| formula | symmetry | case | theory | remark | result |
|---|---|---|---|---|---|
| CaMgSn2O6 | R3 | - | r2SCAN+D3(BJ) | - | frequency of the highest optical mode at Γ in the computed cell 658.3 1/cm; mixing energy relative to CaSnO3 and MgSnO3 in the R-3 structure 13.51 meV atom⁻¹ |
| YSc2In3Te6 | C2/m | - | GGA-PBEsol | - | atomic volume 30.1 A^3/atom |
| PbGe8C | R3m | - | DFT-LDA | doubtful | N(E) within ~0.2 eV of E_F 0.151 states/eV per atom |
| NiTa2O6 | P42/mnm | - | GGA-PBEsol | - | ΔE_f -2.40 eV/atom |
| MoTeS4 | P2/m | (100) plane strained biaxially by +3% | rVV10 | doubtful: it relaxed to a cell whose proportions differ from the given one's by over 8% | N(E) within ~0.2 eV of E_F 0.565 states/eV per atom; spin polarization around the Fermi energy -4.25 %; largest on-site spin moment 0.381 Bohr magnetons; E_strained − E_unstrained 16.22 meV atom⁻¹; average in-plane stress (tensile positive) 3.627 GPa |
| Pb4SnSe2Te3 | R3m | (0001) plane strained biaxially by -4.5% | HSEsol+SOC | - | E_strained − E_unstrained 29.09 meV atom⁻¹; average in-plane stress (tensile positive) -3.647 GPa |
| MgLaPd2 | R-3m | - | HSE06 hybrid DFT | - | N(E) within ~0.2 eV of E_F 0.358 states/eV per atom; mean carrier speed at the Fermi energy 5.758 10⁵ m/s |
| MgTe | R-3m | uniaxial strain ε = -1% along [11-20] | r2SCAN+D3(BJ) | without LO-TO splitting | highest phonon wavenumber at q = 0 (without LO–TO splitting) 263 1/cm |
| HgGaAsS | R3m | - | BEEF-vdW | without LO-TO splitting | highest phonon wavenumber at q = 0 (without LO–TO splitting) 302 1/cm |
| Li2CdI4 | I-42m | - | GGA-PBEsol | - | elastic modulus C13 9.20 GPa; elastic modulus C33 15.48 GPa; elastic modulus C44 7.21 GPa; ν (Hill average) 0.303; longitudinal sound velocity v_l (polycrystalline) 1.959 km/s; aggregate shear-wave velocity V_S 1.041 km/s |
| Ti4STe7 | P3m1 | - | rVV10 | - | compression modulus 35 GPa |
| Rb2TiCl4Br2 | I4/mmm | - | GGA-PBEsol | - | compression modulus 13 GPa |